First-principles data

compound, symmetry, case, theory, remark, result
La2Bi2O4TeSe, #6, -, SevenNet-0 (machine-learned potential), -, volume 22.2 Å³/atom
scandium indium aluminum nitride (Sc2InAl2N5), #44, "(010) surface, 4.4-Å-thick slab", DFT (PBEsol), -, ionization energy 4.21 eV
strontium pyroniobate (Sr2Nb2O7), #12, "(110) surface, 5.6-Å-thick slab", r2SCAN+D3(BJ), -, surface energy 0.75 J/m2
aluminium tetraoxycarbide (Al4CO4), #36, -, evGW0@r2SCAN, -, computed widest gap near the Fermi level 6.207 eV; computed gap between filled and empty levels 6.207 eV
ZrTi3W2Si4, Amm2, -, PET-OMAD-S (machine-learned potential), -, energy of formation -0.74 eV/atom
CrB, Cmcm, "(100) surface, 7.2 Å film", DFT (PBEsol), -, surface energy 4.58 J/m2
lacunar spinel Nb4GaS8, -, "neutral niobium vacancy defect, 26 atoms/cell", DFT (PBEsol), -, mean outward shift of the defect site's first shell of neighbours 0.003 Å; largest shift of a host atom 0.160 Å
cesium rubidium calcium hydride (CsRbCa2H6), #225, -, HSE06 hybrid DFT, -, density 2.646 g/cm³; mean distance to the nearest neighbour 2.476 Å; lattice constant a 9.145 Å; mean distance from Rb to its 12 nearest neighbours 3.233 Å; mean distance from Cs to its 12 nearest neighbours 3.233 Å
Mg2TeCl2, #166, "antimony atom occupying a tellurium lattice site, 1 in every 7 substituted", DFT-LDA, "doubtful: the moment doesn't fit the electron count, so bands are partly filled on this k-mesh", computed widest gap near the Fermi level 0.772 eV; computed gap between filled and empty levels 0.000 eV
vanadium molybdenum fluoride (VMoF6), #148, "(10-10) surface, 7.4-Å-thick slab", r2SCAN+rVV10, -, electron affinity 6.18 eV
yttrium carbide (Y3C), #71, "(010) surface, 5.0-Å-thick slab", r2SCAN meta-GGA, -, work function 2.66 eV
intermetallic Sc4RuAg, #123, "neutral silver vacancy defect, 24 atoms/cell", DFT (PBEsol), -, density of states within about 0.4 eV of the Fermi level 1.248 states/eV per atom
InRhBr6, C2, "sheet, 2 layers", r2SCAN+rVV10, -, computed smallest direct gap 2.075 eV
InGaAlSb3, P3m1, "Ge substituting for In (site 1 of 2), 1 in 6", r2SCAN meta-GGA, doubtful, substitution energy 1.06 eV
scandium palladium silver oxide (Sc3PdAg3O8), #12, "neutral scandium vacancy defect (site 1 of 2), 30 atoms/cell", r2SCAN meta-GGA, -, net spin moment of the cell 3 μB; largest spin moment on one atom 0.371 μB
iron cobalt platinum boride (Fe2CoPtB2), #42, -, r2SCAN meta-GGA, doubtful, lowest optical phonon at the zone centre (negative if imaginary) 15.91 cm⁻¹
δ-chromium metal, -, "lithium on a lattice site (14-fold site), 1 in every 32 substituted", HSEsol, -, density of states within about 0.4 eV of the Fermi level 0.449 states/eV per atom
TaNbSi3C5, #156, "neutral interstitial lithium, 40 atoms/cell", DFT (PBEsol), -, density of states within about 0.4 eV of the Fermi level 0.324 states/eV per atom
Pd4AuCu3, P4/mmm, "Zn substituting for Cu (site 2 of 3), 1 in 12", r2SCAN meta-GGA, -, substitution energy -1.16 eV
Hf3ZrC2N2, #160, "(11-20) surface, 8.1-Å-thick slab", HSE06 hybrid DFT, -, work function 2.97 eV
intermetallic AuBi, #225, "(110) surface, 18.6-Å-thick slab", r2SCAN meta-GGA, -, mean distance to the nearest neighbour 2.894 Å; distance between the film's outermost nuclei 16.51 Å; shortest distance between two atoms 2.817 Å
potassium lanthanum tantalum oxide (KLa2TaO6), #146, "cesium atom occupying a potassium lattice site, 1 in every 4 substituted", SOGGA, doubtful: it includes the strain energy of another functional's geometry, substitution energy 0.47 eV
Ga5AlP4As2, #8, "(010) surface, 17.5-Å-thick slab", optB88-vdW, -, computed band gap 1.10 eV
intermetallic TiZnGa, #187, "(11-20) surface, 4.2-Å-thick slab", r2SCAN+SOC, -, work function 4.74 eV